Calculated properties

| compound | symmetry | functional | result |
|---|---|---|---|
| InGa2SbAs4 | No. 25 | r²SCAN | theoretical density 5.204 g/cm³; mean nearest-neighbor separation 2.560 angstrom; a 4.148 angstrom; cell length b 4.169 angstrom; cell parameter along the c axis 12.47 angstrom; average distance from the Sb site to its 4 nearest neighbors 2.810 angstrom |
| Ag2AlBS4 | No. 82 | GGA-PBEsol | me* 0.23 m_0 |